Formula	Symmetry	Method	Result
ordered Cs1.5K0.5AuSb	#6	r2SCAN+rVV10 shifted to the HSE06 gap	refractive index at 589 nm in a direction 24° from the a axis 2.65; principal index of refraction at λ = 589 nm with vibration direction 44° from c 3.75; refractive index n_b at 589 nm 4.08
Sr3BO3As	#194	r2SCAN shifted to the HSE06 gap	ordinary refractive index at 589 nm 2.38; c-axis refractive index at 589 nm 2.26
Ag2ZnBr4	I-42m	r2SCAN+rVV10 shifted to the HSE06 gap	ordinary refractive index at 589 nm 1.97; c-axis refractive index at 589 nm 1.99
Na2Ag2CdBr6	C2/m	r2SCAN+rVV10 shifted to the HSE06 gap	refractive index at 589 nm in a direction 24° from the a axis 2.00; principal index of refraction at λ = 589 nm with vibration direction 44° from c 2.03; refractive index n_b at 589 nm 2.03
KLiPuBr5	C2/c	r2SCAN+rVV10 shifted to the HSE06 gap	refractive index approximately perpendicular to (001) at a wavelength of 589 nm 1.71; refractive index at 589 nm in a direction 6° from the a axis 1.73; refractive index n_b at 589 nm 1.73
IrP3O9	#2	r2SCAN shifted to the HSE06 gap	refractive index n_b at 589 nm 1.63; principal index of refraction at λ = 589 nm with vibration direction 19° from c 1.68; refractive index at 589 nm in a direction 15° from the a axis 1.70
Mn3P4O14	#1	r2SCAN+U shifted to the HSE06 gap	principal refractive index at 589 nm (8° from b) 1.43; refractive index at 589 nm in a direction 49° from the a axis 1.70; principal index of refraction at λ = 589 nm with vibration direction 39° from c 2.14
Mg8Mn3O11	R-3m	r2SCAN+U shifted to the HSE06 gap	ordinary refractive index at 589 nm 1.82; c-axis refractive index at 589 nm 1.83
BiY2Rb3Se6	#12	r2SCAN+rVV10 shifted to the HSE06 gap	n(589 nm, E ⊥ ab) 2.47; refractive index n_b at 589 nm 2.69; real part of the refractive index for E ∥ a at 589 nm 2.69
BaMnPO4ClF	#14	r2SCAN+U shifted to the HSE06 gap	refractive index at 589 nm normal to the bc plane 1.74; refractive index n_b at 589 nm 1.89; c-axis refractive index at 589 nm 1.90
Cr2TiO5	C2/c	r2SCAN+U shifted to the HSE06 gap	principal index of refraction at λ = 589 nm with vibration direction 12° from c 2.33; refractive index n_b at 589 nm 2.45; refractive index at 589 nm in a direction 34° from the a axis 2.51
Cd3AsIBr2	Pm	r2SCAN+rVV10 shifted to the HSE06 gap	refractive index at 589 nm normal to the bc plane 2.52; refractive index n_b at 589 nm 2.54; c-axis refractive index at 589 nm 2.59
CuEuF6	#148	r2SCAN shifted to the HSE06 gap	ordinary refractive index at 589 nm 1.63; c-axis refractive index at 589 nm 1.67
PuSr2KO6	#14	r2SCAN shifted to the HSE06 gap	principal index of refraction at λ = 589 nm with vibration direction 5° from c 2.06; refractive index n_b at 589 nm 2.07; 589 nm index of refraction with vibration direction approximately normal to (100) 2.09
AgNaBr4	#14	r2SCAN+rVV10 shifted to the HSE06 gap	n(589 nm, E ⊥ ab) 3.11; refractive index n_b at 589 nm 2.05; real part of the refractive index for E ∥ a at 589 nm 2.27
ScBiS3	#11	r2SCAN shifted to the HSE06 gap with spin–orbit coupling	refractive index at 589 nm in a direction 25° from the a axis 3.06; refractive index n_b at 589 nm 3.41; principal index of refraction at λ = 589 nm with vibration direction 40° from c 3.54
orthorhombic VBaS3	#36	r2SCAN shifted to the HSE06 gap	real part of the refractive index for E ∥ a at 589 nm 2.81; refractive index n_b at 589 nm 3.26; c-axis refractive index at 589 nm 3.62
Er3CsSe5	#62	r2SCAN+rVV10 shifted to the HSE06 gap	real part of the refractive index for E ∥ a at 589 nm 2.57; refractive index n_b at 589 nm 2.61; c-axis refractive index at 589 nm 2.51
Na2PbRh2O6	C2/m	r2SCAN shifted to the HSE06 gap	n(589 nm, E ⊥ ab) 2.09; real part of the refractive index for E ∥ a at 589 nm 2.94; refractive index n_b at 589 nm 2.99
CeCsBr4	#63	r2SCAN+U shifted to the HSE06 gap	real part of the refractive index for E ∥ a at 589 nm 1.63; refractive index n_b at 589 nm 1.64; c-axis refractive index at 589 nm 1.65
GaBaNaS3	#62	r2SCAN shifted to the HSE06 gap	real part of the refractive index for E ∥ a at 589 nm 2.22; refractive index n_b at 589 nm 2.15; c-axis refractive index at 589 nm 2.21
monoclinic TaBiBa2O6	-	r2SCAN shifted to the HSE06 gap	refractive index n_b at 589 nm 2.27; refractive index at 589 nm in a direction 21° from the a axis 2.27; principal index of refraction at λ = 589 nm with vibration direction 15° from c 2.28
BeTlCl3	#12	r2SCAN+rVV10 shifted to the HSE06 gap	refractive index at 589 nm in a direction 34° from the a axis 1.92; principal index of refraction at λ = 589 nm with vibration direction 36° from c 1.94; refractive index n_b at 589 nm 1.94
Zn2AcKH8	#147	r2SCAN shifted to the HSE06 gap	ordinary refractive index at 589 nm 1.98; c-axis refractive index at 589 nm 1.91